Calculated properties

compound	symmetry	case	functional	average DOS within approximately ±0.4 eV of the Fermi level [states/eV per atom]
Pd4Au3Ag2In3	P-3m1	at 3 GPa	DFT (LDA)	0.337
Sb7GaAs8	Pm, #6	-	DFT-r2SCAN	0.246
ordered AlTe0.375Se0.25S0.375	P4mm, #99	-	DFT (LDA)	0.289
Mo3ReTe8	Pmm2, #25	-	DFT (LDA)	0.242